DFT results

When the asymmetric 27.8° grain boundary (2 -8 7)/(-10 4 1) (Σ13) in fcc Al is calculated with DFT-r2SCAN, the interface excess volume per area is 0.32 Å.